{"formula": "HfTiNiW3", "sg": "R3m, no. 160", "xc": "vdW-DF2", "remark": "doubtful: it includes the strain energy of another functional's geometry", "HfTiNi4–HfTiW4 mixing energy (F-43m endmembers as reference) [meV/atom]": 112.3}